{"formula": "VWSi4 (vanadium tungsten silicide)", "sg": "C2/m, monoclinic", "xc": "SCAN", "density of states N(E) averaged over approximately E_F ± 0.2 eV [states/eV per atom]": 0.319}
{"formula": "YPt2Si2 (yttrium platinum silicide)", "sg": "I4/mmm, tetragonal", "xc": "PW91", "remark": "doubtful: it includes the strain energy of another functional's geometry", "formation energy from the elements [eV/atom]": -1.0}
{"formula": "A-site-ordered perovskite Ru4Cu3SrO12", "xc": "vdW-DF-C09", "net spin moment [μB/atom]": 0.0}
{"formula": "LaSn2NbO6", "sg": "P4/mmm", "xc": "LAK", "remark": "doubtful: it includes the strain energy of another functional's geometry", "formation energy from the elements [eV/atom]": -1.9}